Computed values

With r2SCAN on HSE06 geometries, we obtain for O_As-V_Ga in ZB GaAs (charge state 0, S = 1, approximately Cs symmetry) a total spin-up minus spin-down population of the As atoms of 1.69 electrons, a total spin-up minus spin-down population of the Ga atoms of 0.30 electrons and a total spin-up minus spin-down population of the O atoms of 0.00 electrons.
Calculations on As_Si-Fᵢ in alpha-quartz SiO₂ (charge state +1, total spin 1/2, approximate point group C1) with DD-PBE0 on HSE06 geometries yield a total spin-up minus spin-down population of the As atoms of 0.00 electrons, a total spin-up minus spin-down population of the F atoms of 0.58 electrons, a total spin-up minus spin-down population of the O atoms of 0.44 electrons and a total spin-up minus spin-down population of the Si atoms of -0.01 electrons.